Calculated properties

formula	symmetry	case	method	remark	result
orthorhombic CuPd₃Y₄	Pmm2	neutral native Pd interstitial (Pdᵢ), relative to the pure elements, supercell of 32 atoms	OFR2	doubtful: it includes the strain energy of another functional's geometry	defect formation enthalpy ΔHf -0.25 eV
Ca2BiSbO7	Imma	-	HSE06	-	average bond length from Sb to its 6 closest atoms 1.989 Å